## Pt4Cu [C2/m]
r2SCAN meta-GGA results
remark: doubtful: the average over energy may be far from the value at the Fermi level itself, and can even change the other way
mean density of states in a window of roughly ±0.4 eV centred on EF: 1.047 states/eV per atom

## Au5Ag4Zn4 [P-1], neutral silver vacancy defect, periodic cell with 26 atoms
r2SCAN meta-GGA results
remark: doubtful
mean density of states in a window of roughly ±0.4 eV centred on EF: 0.299 states/eV per atom

## orthorhombic SrCuO2, manganese at the copper position, 1 of 8 replaced
r2SCAN+rVV10 results
mean density of states in a window of roughly ±0.4 eV centred on EF: 0.158 states/eV per atom
maximum local spin moment: 3.340 Bohr magnetons

## HfTa2NbC4 [Pmm2]
HSE06 hybrid DFT results
mean density of states in a window of roughly ±0.4 eV centred on EF: 0.268 states/eV per atom

## Mn23C6 [Fm-3m]
DFT-LDA results
mean density of states in a window of roughly ±0.4 eV centred on EF: 1.325 states/eV per atom
spin polarization P close to the Fermi level: 2.09 %
maximum local spin moment: 0.597 Bohr magnetons

## Nb3Cu [P4/nmm], neutral niobium vacancy defect (next to 5 Cu and 4 Nb), periodic cell with 32 atoms
HSE06 hybrid DFT results
mean density of states in a window of roughly ±0.4 eV centred on EF: 0.756 states/eV per atom

## RuBr3 [P6_3/mcm]
rVV10 results
mean density of states in a window of roughly ±0.4 eV centred on EF: 0.766 states/eV per atom

## MoIrSi [Pnma]
r2SCAN-L results
mean density of states in a window of roughly ±0.4 eV centred on EF: 0.708 states/eV per atom

## Ru2Rh3CoAl6 [I4/mmm]
r2SCAN meta-GGA results
remark: doubtful
mean density of states in a window of roughly ±0.4 eV centred on EF: 0.259 states/eV per atom

## Ni2In3 [P-3m1], chromium at the nickel position, 1 of 12 replaced
DFT (PBEsol) results
mean density of states in a window of roughly ±0.4 eV centred on EF: 0.382 states/eV per atom
spin polarization P close to the Fermi level: -3.30 %
total spin magnetic moment of the cell: 3.358 Bohr magnetons
maximum local spin moment: 3.117 Bohr magnetons

## L12 VCo3, gold at the cobalt position, 1 of 24 replaced
r2SCAN+rVV10 results
mean density of states in a window of roughly ±0.4 eV centred on EF: 0.802 states/eV per atom

## Hf6Zr2Mn [P-62m], titanium at the zirconium position, 1 of 6 replaced
DFT (PBEsol) results
mean density of states in a window of roughly ±0.4 eV centred on EF: 1.139 states/eV per atom

## AuGa2Se4 [P-42m], neutral interstitial gallium, periodic cell with 28 atoms
r2SCAN+rVV10 results
mean density of states in a window of roughly ±0.4 eV centred on EF: 0.228 states/eV per atom

## Nb2W2STe7 [P3m1]
vdW-DF3-opt2 results
mean density of states in a window of roughly ±0.4 eV centred on EF: 0.504 states/eV per atom

## HfTa2MoC3 [R3m], titanium at the tantalum position (site 1 of 2), 1 of 8 replaced
DFT (PBEsol) results
mean density of states in a window of roughly ±0.4 eV centred on EF: 0.357 states/eV per atom

## AgHgF6 [P-1], neutral F vacancy (site 2 of 3), 32-atom cell
SOGGA11 results
remark: doubtful: the average over energy may be far from the value at the Fermi level itself, and can even change the other way
mean density of states in a window of roughly ±0.4 eV centred on EF: 0.254 states/eV per atom